Formula & Space group & Case & Method & Work function [eV] \\
\hline
rhenium cobalt phosphide (ReCoP) & Pnma & (010) face, 7.6 Å film & vdW-DF-C09 & 5.1 \\